An In atom (neighbours O at 2.01, 2.18, 2.25, 2.49 and 2.58 Å; H at 1.82 Å; nearest metal In at 3.04 Å; 1.82 Å from the defect) at an O vacancy holding two H (charge 0; as two H on metals; the missing O was bonded to 3 In; nearest metals In at 2.1 Å, In at 2.1 Å, In at 2.1 Å, Ga at 3.2 Å and Zn at 3.7 Å) in amorphous In-Ga-Zn oxide (In:Ga:Zn = 1:2:1) was studied in HSE06 ΔSCF on r2SCAN geometries (remark: not checked against measurements; a learned potential made the glass), where its In 3d core-level shift (CLS) from the mean In binding energy in the pristine film equals 0.34 eV.
A Mn atom occupying a Zr lattice site in tetragonal zirconia (space group P42/nmc) was studied in HSE (remark: less sure for a partly filled d or f shell; the host's gap may be too narrow; this method missed its lab check), where its (-1/-2) defect level above the top of the valence band equals 2.66 eV and its (-1/-2) defect level below the bottom of the conduction band equals 3.07 eV.
the first intermediate in the aqueous cleavage of the Ge-O bond of Ge(OH)3-OGe(OH)3 (a cluster model of GeO2) by acid hydrolysis with H3O⁺ (3 further explicit waters, etchant at 1 mol/L, associative path; at this point: adduct) was studied in ωB97M-V/SMD//B3LYP-D4, where its Ge(central)–O(leaving) Wiberg index equals 0.71, its IAO atomic charge at the Ge centre equals 1.75 e and its IAO charge q(O) of the leaving atom equals -0.93 e.
Within r2SCAN-D4//ωB97X-D3(BJ), gaseous Sn(dmamp)⁻ (triplet, rearranged, anion of: (1-dimethylamino-2-methyl-2-propoxo)tin) (remark: the singlet is spin-contaminated, so the true gap is probably about twice this) is found to have a ΔE(triplet → singlet) excluding zero-point energy of 0.19 eV.
the surface dissociation step TiCl4* + * → TiCl3* + Cl* on N/Ti-terminated TiN(100) was studied in rev-vdW-DF2 (remark: this method puts whole depositions too far uphill), where its ΔE_rxn (species adsorbed separately) equals 0.96 eV.
Within r2SCAN+rVV10, the reaction Co(HCOO)2* → Co vacancy + Co(HCOO)2(g) at a top Co atom (originally bonded to 5 Cl) on (10-14)-oriented CoCl2 surface (periodic surface cell, 1.49 nm² in area) (remark: not checked against measurements) is found to have an etch product desorption energy of 2.75 eV.
Within r²SCAN, substitutional Zn paired with a lattice vacancy in face-centered cubic iridium (in the lowest-energy configuration along its migration path) (remark: the same calculation in PBEsol missed its lab check) is found to have a lowest eigenvalue of the elastic dipole tensor (positive for lattice expansion) of -13.5 eV, a middle principal value of the elastic dipole tensor Pij (positive = expands the crystal) of -13.5 eV and a largest eigenvalue of the defect force-dipole tensor (positive when the defect expands the lattice) of -11.8 eV.
gaseous Ta(NtBu)H3 (name: (tert-butylimido)trihydridotantalum) was studied in binary-encounter-Bethe (BEB) theory on Hartree-Fock orbitals with an ωB97M-V threshold (remark: not checked against measurements; Hartree-Fock's electronic state may differ from DFT's), where its electron-impact total ionization cross section (TICS) at 70 eV equals 18.5 Å², its electron-impact total ionization cross section (TICS) at 100 eV equals 17.9 Å², its electron-impact total ionization cross section (TICS) at 200 eV equals 14.1 Å², its electron-impact total ionization cross section (TICS) at 500 eV equals 8.24 Å² and its electron-impact total ionization cross section (TICS) at 1000 eV equals 4.98 Å².
A C atom (in C2H6AlO; bonded to 3 H and C) of the adsorbed product of the step O-AlEt2* + H2O → O-AlEt(OH)* + C2H6 (earlier: AlEt3 monomer binds at O-H and loses Et as C2H6) on low-cristobalite SiO2 (101) facet terminated by single silanols at 4.9/nm² (surface coverage 0.61 nm⁻²) was studied in HSE06 ΔSCF on r2SCAN+rVV10 geometries (remark: not checked against measurements; the product may have lower forms), where its C 1s core-level shift with respect to C bound to 3 H and one C in gas-phase triethylaluminum equals -0.53 eV.
Within HSE06 on r2SCAN geometries, silicon-doped P6₃mc GaN with 2.08% substitution on the gallium sublattice (9.2×10²⁰ dopant atoms/cm³) (periodic neutral impurities, r2SCAN lattice of the undoped host, spin-orbit coupling neglected) (remark: this method missed its lab check) is found to have an optical effective mass for E ∥ c (pure host, rigid bands, equal electron count) of 0.376 m_0 and an optical effective mass normal to c of the undoped host at the same electron density in the rigid-band approximation of 0.423 m_0.
Au on Hf's site in monoclinic HfO2 (space group P21/c) (net spin 1 μB at charge -2 and 0 μB at charge -3) was studied in HSE06 + one-dimensional multiphonon theory (remark: it has rearranged away from the named sites; the carrier changes its orbital on the way; one vibration describes it poorly; such values missed their lab check badly, and real capture can be far faster), where its direct MPE electron capture cross section at room temperature (initial charge -2) equals 7.3e-22 cm², its direct MPE electron capture cross section at 150 K (initial charge -2) equals 2.3e-23 cm², its direct MPE electron capture cross section at 450 K (initial charge -2) equals 4.8e-21 cm², its direct multiphonon rate coefficient for electron capture at room temperature into the defect with initial charge q = -2 equals 6.8e-15 cm³/s and its thermal activation energy of σn near 300 K, electron capture at q = -2 equals 0.12 eV.
A freestanding 0.69 nm (111) film of cubic aluminum (space group Fm-3m) (3-atomic-layer slab, ordered F adsorption on the top side at a coverage of 7.3 × 10¹⁴ atoms/cm²) was studied in RPBE on rescaled r2SCAN geometries (remark: partly reconstructed from the ideal cut), where its N(EF) per atom of the conductor equals 0.468 states/(eV atom).